Crystal; Symmetry; Case; Functional; Remark; Result
ZrGa; I4₁/amd; after r2SCAN structural relaxation; LAK + Boltzmann transport with a constant mean free path; "the same calculation in r2SCAN missed its lab check; the mean Hall coefficient's sign depends on the scattering that is assumed; so anisotropic that a polycrystal's value can lie far from the mean"; "ordinary Hall effect (OHE) coefficient in a weak a-axis magnetic field at 295 K (negative for electrons) -0.067 ×10⁻¹⁰ m³/C; 295 K low-field ordinary Hall coefficient (B along c, electrons negative, holes positive) 0.098 ×10⁻¹⁰ m³/C; orientationally averaged weak-field ordinary Hall coefficient at 295 K -0.012 ×10⁻¹⁰ m³/C"
monoclinic ZrO2; P21/c; vacancy on Zr's site, charge -4, no free-carrier scattering, 1e20 defects/cm³, 300 K, relaxation-time approximation; HSE06 (partly with r²SCAN force constants) + T-matrix and Boltzmann transport; "the same calculation in r2SCAN missed its lab check on dopants that give free carriers; the defect's scattering is probably a little low; the change in the bonds probably reaches beyond the atoms calculated; the host's anharmonic force constants fit less well than usual; a lower structure may have been missed; this charge state may not be the stable one"; "phonon frequency at 50% cumulative lattice thermal conductivity 2.8 THz; phonon mean free path at 50% cumulative thermal conductivity 12 nm"
dissociation of adsorbed SiCl₂ into adsorbed SiCl and Cl on Mo(110); -; -; rev-vdW-DF2; further bonds break past the saddle; "d(Cl–Si) at the transition state for the bond being cleaved 2.40 Å; abs(ν_imag) at the TS, rigid slab 59 cm⁻¹; q_Bader(ads) at the TS -0.74 e; zero-point vibrational energy correction to the forward reaction barrier -0.01 eV"
low-density a-InGaZnO₄ model with ρ = 4.75 g·cm⁻³; -; "Zn atom (neighbours O at 1.85, 1.88, 1.92 and 2.47 Å; nearest metal Ga at 2.94 Å; 3.18 Å from the defect) at interstitial H (charge +1; as a hydroxyl; nearest metals Ga at 2.4 Å, In at 2.7 Å, Zn at 2.9 Å, In at 2.9 Å and Zn at 3.2 Å)"; r²SCAN; "such values missed their lab check; a learned potential made the glass"; "⁶⁷Zn quadrupole coupling C_Q (eQV_zz/h) 52.6 MHz; asymmetry parameter η of the electric field gradient tensor 0.30"
clean amorphous HfO₂ surface; -; reaction Hf* + 4 CH3COOH(g) → Hf vacancy holding 4 H + Hf(CH3COO)4(g) at a top Hf atom (originally bonded to 5 O), surface unit cell of 1.19 nm²; RPBE//r²SCAN+rVV10; "r2SCAN+rVV10 missed its lab check on which materials etch; one patch of a glass that a learned potential made"; overall energy of reaction per atom etched -2.43 eV
a single Mo adatom on bare Si(100), with buckled dimers (p(2×2)); -; unreacted with the surface; r²SCAN+rVV10; this method missed its lab check; −E_ads, relative to the free atom (positive for stable adsorption) 4.10 eV
pristine Ru(0001); -; "surface Ru atom (bonded to 9 Ru, and to Br of the adsorbate; level with the adsorbate-free surface's top heavy atom; one of 3 alike) beside adsorbed atomic Br, surface coverage 0.99 nm⁻²"; r²SCAN on r²SCAN+rVV10 geometries; -; "ground-state Bader charge of Ru 0.04 e; Bader charge of Ru with the core hole (hole charge included) -0.24 e"
alpha-Al₂O₃; R3̄c; Pb_Al; r²SCAN with HSE06 band edges; "such peaks were too low in GaN; this method missed its lab check on levels"; luminescence band maximum for radiative capture of a hole by the defect with charge 0 2.86 eV
1,3-cyclohexadiene adsorbed on α-cristobalite SiO2(101) with 4.9 single silanols per nm²; -; coverage 0.61 per nm², intact; r²SCAN+rVV10; -; d_min(C_ads···H_surf), nonbonded 2.16 Å
Ir/Ir(111); -; 1.03 nm² surface supercell; RPBE//rev-vdW-DF2; not checked against measurements; "average formation energy per adsorbate with respect to solid Ir, 1.0 adsorbates/nm² 1.72 eV; average formation energy per adsorbate with respect to solid Ir, 15.5 adsorbates/nm² -0.01 eV"
Cu; Fm3̄m; brittle cleavage along a (110) sheet of Sn solutes occupying Cu lattice sites, 2.77 Sn atoms/nm² (1 per 4 primitive surface cells), charge-neutral supercell, cleaved between atomic layers 1.26 Å apart; RPBE on rescaled r²SCAN geometries; the same calculation in r2SCAN missed its lab check; "change in relaxed work of separation per Sn atom (bulk-to-surface segregation energy, negative if embrittling) -1.29 eV; relative shift of the relaxed separation work from the pure-crystal value -20.4 %"
Ti(NH₂)Br₂* fragmentation step giving TiBr₂* + NH₂* on a TiN(100) slab with an N/Ti mixed termination; -; -; rev-vdW-DF2; -; "d(Ti–N) at the transition state for the bond being cleaved 3.00 Å; abs(ν_imag) at the TS, rigid slab 120 cm⁻¹; q_Bader(ads) at the TS -0.56 e; zero-point vibrational energy correction to the forward reaction barrier -0.01 eV"
amorphous 4:2:3 indium-gallium-zinc oxide; -; "Ga atom (neighbours O at 1.87, 1.89, 1.93 and 1.94 Å; H at 1.81 Å; nearest metal In at 3.02 Å; 1.81 Å from the defect) at interstitial H (charge -1; as H on metal; nearest metals Ga at 1.8 Å, In at 1.8 Å, Zn at 2.5 Å, In at 2.8 Å and Ga at 2.8 Å)"; LAK ΔSCF on r²SCAN geometries; "not checked against measurements; a learned potential made the glass; usually not the lowest form at this charge; without the cell's charged background, about 0.2 eV higher per unit of positive charge"; Ga 2p core-level binding energy shift relative to the Ga average in the defect-free film 0.07 eV
amorphous Si₃N₄ with surface densities of 4.3 NH₂ and 4.3 NH per nm²; -; reaction N-H* + Ru(C6H6)(chd) → N-Ru(C6H6)(chd·H)* (Ru(C6H6)(chd) = (benzene)(1,3-cyclohexadiene)ruthenium), 1.16 nm² surface unit cell; ωB97M-V//r²SCAN+rVV10; "r2SCAN+rVV10 missed its lab check on barriers; a lower path may exist; its edge-sharing tetrahedra may be unusually reactive; one patch of a glass that a learned potential made; other bonds change too; the slab has a lower form"; "activation energy Ea referenced to the adsorbed state 2.26 eV; saddle-point energy relative to the isolated reactants 1.20 eV"